MEAM (force field) gives Ti2Pd3 (Cmcm) (strained +1.2% in shear between [010] and [001]) an energy relative to the unstrained structure of 0.003 meV atom⁻¹ and a stress in shear of 0.014 GPa.
SevenNet-l3i5+D3(BJ) (machine-learned potential) gives willemite-II Si3N4 (I-43d) (-1% biaxial strain in the (111) plane) an energy relative to the unstrained structure of 3.757 meV atom⁻¹ and a mean biaxial stress (tension positive) of -6.381 GPa.